* Zr2Si4CGe5 [P3m1]: r2SCAN formation energy from the elements 0.3 eV atom⁻¹
* La2MnPdSi2 [P21/c, #14]: PBE formation energy from the elements -0.6 eV atom⁻¹
* KNa4LiSb2 [R-3m]: SevenNet-0+D3(BJ) (machine-learned potential) formation energy from the elements -0.4 eV atom⁻¹
* AlBP2 [P-4m2, #115]: r2SCAN (remark: doubtful: it includes the strain energy of another functional's geometry) formation energy from the elements -0.3 eV atom⁻¹
* Al12P6BiSb4As [Cm, #8]: PBEsol formation energy from the elements -0.3 eV atom⁻¹
* IrAg [P-6m2]: revPBE formation energy from the elements 0.4 eV atom⁻¹
* PdAuSn8 [C222, #21]: PW91 formation energy from the elements -0.1 eV atom⁻¹
* Sc6In2CN [Fm-3m]: PET-OMat-S (machine-learned potential) formation energy from the elements -0.9 eV atom⁻¹
* ordered Cd0.375Zn0.625O [Amm2, #38]: LDA formation energy from the elements -1.5 eV atom⁻¹
* Cu2ZnHfO4 [P-3m1, #164]: PBEsol formation energy from the elements -1.5 eV atom⁻¹
* Sr2ZrTiO6 [Amm2, #38], relaxed from orthorhombic Amm2: PBE formation energy from the elements -3.2 eV atom⁻¹
* HfTiGe2O8 [I-4, #82]: MACE-MPA-0+D3(BJ) (machine-learned potential) formation energy from the elements -2.6 eV atom⁻¹
* La4LiGaO8 [C2/m]: SevenNet-0+D3(BJ) (machine-learned potential) formation energy from the elements -3.1 eV atom⁻¹
* ordered Mg0.5Cd0.5Cl2 [P2/m, #10]: PBE+D3(BJ) formation energy from the elements -1.6 eV atom⁻¹
* In2GaSeS3 [P3m1, #156]: LDA (remark: doubtful: it includes the strain energy of another functional's geometry) formation energy from the elements -0.5 eV atom⁻¹
* Mg2WB6 [P6/mmm, #191]: PBEsol formation energy from the elements -0.2 eV atom⁻¹